At the r2SCAN+U level, monoclinic V3O5F (P2/m, No. 10) shows a field gradient Vzz (F) of -8.12 ×10²¹ V/m² and a field gradient's asymmetry (F) of 0.66.
At the r2SCAN level, orthorhombic SnSc2Y (Cmcm, No. 63) shows a states at the Fermi level of 0.65 per eV per atom.
At the r2SCAN level, monoclinic Ga9Ni13 (C2/m, No. 12) shows a nearest neighbours (Ni–Ga) of 2.36 Å and a nearest neighbours (Ni–Ni) of 2.46 Å.
According to r2SCAN, the 119Sn Mössbauer effect in tetragonal Sn2Ga2Ba (I4/mmm, No. 139) has an isomer shift against CaSnO3 or SnO2 (Sn) of 1.98 mm/s, a quadrupole splitting (Sn) of -0.33 mm/s, a field gradient Vzz (Sn) of 3.95 ×10²¹ V/m² and a field gradient's asymmetry (Sn) of 0.00.
According to r2SCAN, NbS (P-6m2) has a mean Bader charge (Nb) of 1.25 e and a mean Bader charge (S) of -1.25 e.
According to HSE06, monoclinic Sn2SCl2 (P21/m, No. 11) has a calculated band gap of 2.1 eV.
At the r2SCAN level, Hf2PN (P63/mmc) shows a states at Fermi level with spin-orbit coupling of 0.12 per eV per atom and a cohesive energy with spin-orbit coupling of 6.62 eV/atom.
At the r2SCAN level, cubic Fe6CrGe (Pm-3, No. 200) shows a reflectance (450 nm) of 57 %, a reflectance (550 nm) of 61 %, a reflectance (633 nm) of 65 % and a reflectance (650 nm) of 65 %.
At the r2SCAN+rVV10 shifted to the HSE06 gap level, tetragonal AlGaAg2Se4 (I-4, No. 82) shows a refractive index at long wavelengths of 2.55, an electronic permittivity of 6.53, a refractive index at 589 nm of 2.84, a birefringence at long wavelengths of 0.050, a birefringence at 589 nm of 0.070 and an onset of direct absorption at 1 per μm of 2.03 eV.
According to r2SCAN+U, triclinic Np3GaTl2O12 (P-1, No. 2) has a volume of 17 Å³/atom.
According to r2SCAN, orthorhombic Ga3MgY2 (Fmmm, No. 69) has a nearest neighbours (Ga–Ga) of 2.55 Å, a nearest neighbours (Mg–Ga) of 2.63 Å, a nearest neighbours (Y–Ga) of 3.11 Å and a nearest neighbours (Y–Mg) of 3.17 Å.
At the r2SCAN+U level, orthorhombic IrRh2MnO8 (Cmmm, No. 65) (remark: metallic, and in good metals electrons carry most of the heat) shows a bulk over shear modulus of 2.49, a longitudinal sound speed of 7.08 km/s, a transverse sound speed of 3.62 km/s, a mean sound speed of 4.06 km/s, a Debye temperature of 557 K and a minimum lattice thermal conductivity of 1.7 W/(m K).